Ga<sub>4</sub>Au<sub>3</sub>IrCa<sub>2</sub> [P-4m2] by DFT-r2SCAN => formation energy -0.62 eV per atom
KNaPbF6 [P-31c] by DFT-r2SCAN => quadrupole coupling size (Na) 1.11 MHz, highest NQR line (Na) 0.554 MHz, field gradient Vzz (Pb) 6.75 ×10²¹ V/m², field gradient's asymmetry (Pb) 0.00, field gradient Vzz (F) 13.0 ×10²¹ V/m², field gradient's asymmetry (F) 0.09
ZrSc<sub>2</sub>YS<sub>4</sub> [P2/m] by DFT-r2SCAN => electrons per atom (filled shells, Y 4d) 2.3, electrons per atom (filled shells, Sc 3d) 2.0, band centre from the Fermi level (filled shells, Sc 3d) -3.71 eV, electrons per atom (filled shells, Zr 4d) 3.2, band centre from the Fermi level (filled shells, Zr 4d) -3.23 eV, electrons per atom (filled shells, S 3p) 4.7
MgK<sub>2</sub>SiTe<sub>4</sub> [I-42m] by r2SCAN+rVV10 => nearest neighbours (Si–Te) 2.54 Å, nearest neighbours (Mg–Te) 2.82 Å, nearest neighbours (K–K) 3.54 Å
SnPb<sub>4</sub>PoS<sub>4</sub> [R3m] by r2SCAN+rVV10 => mean electron effective mass 0.15 electron masses
NiInGa [F-43m] by DFT-r2SCAN => permittivity at 633 nm (ε1) -3.5, permittivity at 633 nm (ε2) 11
EuRb<sub>4</sub>Br<sub>6</sub> [R-3c] by r2SCAN+rVV10 shifted to the HSE06 gap => refractive index at long wavelengths 1.63, electronic permittivity 2.65, refractive index at 589 nm 1.65, birefringence at long wavelengths 0.007, birefringence at 589 nm 0.008, Abbe number 35
C20H20N10NiO2S4 [P-1] by DFT-HSE06 => calculated least direct gap 3.05 eV, calculated band gap with spin-orbit coupling 2.98 eV
LaMgPd5P2 [P4/mmm] by DFT-r2SCAN => resistivity times mean free path along worst axis 34.5 ×10⁻¹⁶ Ω m²
Ga<sub>3</sub>Zn<sub>4</sub>PdBa<sub>2</sub> [P-4m2] by DFT-r2SCAN => permittivity at 633 nm (ε1) -5.7, permittivity at 633 nm (ε2) 18
CuIrHf<sub>2</sub> [P4/mmm] by DFT-r2SCAN => permittivity at 633 nm (ε1) -1.4, permittivity at 633 nm (ε2) 19
GaInCa<sub>2</sub>Te<sub>5</sub> [Cmc2<sub>1</sub>] by r2SCAN+rVV10 => electrons per atom (filled shells, Te 5s) 1.8, band centre from the valence band top (filled shells, Te 5s) -10.65 eV, electrons per atom (filled shells, Te 5p) 4.7, band centre from the valence band top (filled shells, Te 5p) -2.05 eV
C<sub>15</sub>H<sub>12</sub>Cl<sub>2</sub>O<sub>2</sub> [P-1] by r2SCAN+rVV10 => electron mass (at 3° from [101]) 5.3 m_e, electron mass (at 6° from the normal to the ac plane) 23 m_e, electron mass (at 24° from a) 32 m_e
LuRuB4 [Pbam] by DFT-r2SCAN => absorption of a small sphere in water (400 to 700 nm) 11 μm²/μm³, absorption of a small sphere in water (700 to 1350 nm) 5.8 μm²/μm³
CoMnLaC<sub>2</sub> [I-4m2] by r2SCAN + SOC => magnetic anisotropy constant 0.50 MJ/m³, magnetic anisotropy energy 0.19 meV per magnetic atom
FeMg<sub>3</sub>Cl<sub>8</sub> [C2/m] by DFT-HSE06 => calculated band gap 3.90 eV